| crystal | system | theory | remark | C_Q(¹⁷O) [MHz] | EFG asymmetry parameter η |
|---|---|---|---|---|---|
| amorphous InGaZnO4 with a low mass density of 5.24 g cm⁻³ | O atom (bonded to 1 In, 1 Ga and 1 Zn; 2.42 Å from the defect) at an O vacancy (charge +2; the missing O was bonded to 1 In, 1 Ga and 1 Zn; nearest metals In at 2.3 Å, Zn at 2.4 Å, Ga at 2.8 Å, In at 3.1 Å and Ga at 3.4 Å) | r2SCAN | such values missed their lab check; a learned potential made the glass | 5.20 | 0.43 |